Computed values

formula & space group & functional & result & lab value \\
\hline
monoclinic NaAlCrF6 & No. 7 & GGA-PBEsol & formation energy from the elements -2.88 eV per atom & - \\
hexagonal ordered Na0.5Li0.5OsO3 & No. 190 & r²SCAN & maximum local magnetic moment 0.85 μB; magnetization 0.00 T; magnetic energy difference ΔE = E_other − EFM (lowest-energy other order) -115.8 meV per magnetic atom & - \\
orthorhombic Rb2CuF4 & No. 64 & GGA-PBE & calculated smallest direct gap 1.21 eV & - \\
Cs4TlIBr4 & I4/m & GGA-PBE & density 3.95 g/cm3; decomposition energy ΔEd (compound minus competing phases) 15 meV per atom; E_coh per atom 2.74 eV per atom & - \\
tetragonal EuIrAs & No. 109 & r²SCAN & shear modulus G 35 GPa; Young's modulus E 96 GPa & - \\
monoclinic Nb3V3O13 & No. 8 & r²SCAN & magnetization M 0.18 μ_B/atom & - \\
Lu2Ni4InBi & P4/mmm & r²SCAN & formation energy from the elements -0.34 eV per atom & - \\
K2NiF4-type potassium tetrafluoromanganate(II) & - & r²SCAN & density 3.03 g/cm3; decomposition energy ΔEd (compound minus competing phases) 0 meV per atom; E_coh per atom 4.19 eV per atom & density = 3 g/cm³ (K2NiF4 type, pycnometry) \\
LiMg2Rh & Fm-3m & r²SCAN & calculated energy gap 0.00 eV & - \\
orthorhombic cesium strontium bromide & No. 63 & GGA-PBE & density 3.71 g/cm3; decomposition energy ΔEd (compound minus competing phases) 5 meV per atom; E_coh per atom 3.33 eV per atom & - \\
tetragonal cesium azide & No. 140 & HSE & calculated smallest direct gap 5.45 eV & - \\
monoclinic SrLaVTcO6 & No. 7 & r2SCAN+U & cell volume per atom 12.2 Å3/atom & - \\
cubic Li3Si & No. 225 & r²SCAN & cell volume per atom 14.6 Å3/atom & - \\
rhombohedral Ac2NiCoO6 & No. 148 & HSE & magnetization M 0.30 μ_B/atom & - \\
tetragonal CsCo2FeO6 & No. 122 & r2SCAN+U & maximum local magnetic moment 3.53 μB; magnetization 0.00 T; magnetic energy difference ΔE = E_other − EFM (lowest-energy other order) -657 meV per magnetic atom & - \\
tetragonal TaNbSe & No. 129 & r2SCAN+rVV10 & cell volume per atom 18.8 Å3/atom & - \\